Calculated properties

mBJ run on Sc2GeSe4 (space group Fd-3m) finished: electron band mass = 0.72 m_e
SevenNet-l3i5 (machine-learned potential) run on monoclinic InSbSeTe₂ (space group C2, No. 5) finished: volume per atom = 35 Å³/atom
r²SCAN+rVV10 run on monoclinic ZrNbSe₄ (space group P2/m, No. 10) finished: volume per atom = 24 Å³/atom
DFT-r2SCAN run on trigonal CoFe (space group P-3m1, No. 164) (remark: not the ground state) finished: calculated VBM–CBM gap = 0.0 eV [measured: CoFe (phase not stated): band gap = 0 eV (metallic, no gap)]
SevenNet-l3i5 (machine-learned potential) run on tetragonal YIr₂P₂ (space group P4/nmm, No. 129) (remark: without LO-TO splitting) finished: top zone-centre optical mode = 416 1/cm
DFT-HSE06 run on δ-Ni₂Al₃ finished: bulk modulus B_0 = 143 GPa
vdW-DF-cx run on monoclinic Cs₂PbF₂Br₄ (space group C2/m, No. 12) (remark: doubtful) finished: orientationally averaged effective hole mass (harmonic average) = 1.110 m_e
DFT-HSE06 run on monoclinic MoW₅Ir₄Ni₂ (space group Cm, No. 8) finished: mean density of states in a window of roughly ±0.4 eV centred on E_F = 0.575 states/eV per atom
DFT-HSE06 run on rhombohedral Mg₂Hg₂ZnSe₅ (space group R3m, No. 160) finished: density ρ = 5.608 g/cm³, average distance from each atom to its closest neighbor = 2.574 Å, lattice parameter a = 4.241 Å, cell length c = 51.89 Å, average nearest-neighbor distance at the 4-coordinate Se site = 2.598 Å
DFT-r2SCAN run on Zr2FeSi2 (space group C2/m), -1.5% uniaxial strain along [001], other dimensions held finished: average distance from each atom to its closest neighbor = 2.448 Å, shortest Si–X distance (X in the first shell) = 2.239 Å, longest Si–X distance (X = first-shell neighbor) = 2.882 Å
DFT-HSE06 run on ZrPd2Ga (space group Fm-3m) finished: calculated VBM–CBM gap = 0.0 eV
PET-OMat-S (machine-learned potential) run on trigonal Ir₇Mn₂ (space group P-31m, No. 162) (remark: not the ground state) finished: G_H = 168.9 GPa, Hill Young's modulus E_H = 407.1 GPa, elastic stiffness coefficient c11 = 483.1 GPa, elastic stiffness coefficient c12 = 122.4 GPa, elastic stiffness coefficient c13 = 89.33 GPa, elastic stiffness coefficient c33 = 502.0 GPa
r²SCAN+rVV10 run on hexagonal Ga₂AlN₂P (space group P6₃mc, No. 186), -3% axial strain in the [1-100] direction finished: lattice parameter a = 3.316 Å, cell length c = 16.90 Å, density ρ = 4.561 g/cm³, average distance from each atom to its closest neighbor = 1.979 Å, shortest Ga–X distance (X in the first shell) = 1.944 Å, longest Ga–X distance (X = first-shell neighbor) = 2.035 Å
DFT-r2SCAN run on monoclinic LaWO₄ (space group C2/c, No. 15), -1% isotropic strain within the (010) plane finished: mean density of states in a window of roughly ±0.4 eV centred on E_F = 0.381 states/eV per atom, E(ε) − E(0) = 1.899 meV per atom, half-trace of the in-plane stress tensor (compression negative) = -2.269 GPa
DFT-r2SCAN run on monoclinic Ba₂Ir₂Al₇Tl (space group P2/m, No. 10) finished: average nearest-neighbor distance at the 2-coordinate Tl site = 2.670 Å
DFT-r2SCAN run on TiTaRe3 (space group Fmm2), at 5 GPa finished: mean density of states in a window of roughly ±0.2 eV centred on E_F = 0.550 states/eV per atom